Calculations on Mg2OSe in Pmmn, orthorhombic (absolute temperature 600 K) with r²SCAN yield a frequency below which phonons contribute 50% of κ_L in 100 nm grains of 117 1/cm and a frequency below which phonons contribute 90% of κ_L in 100 nm grains of 408 1/cm.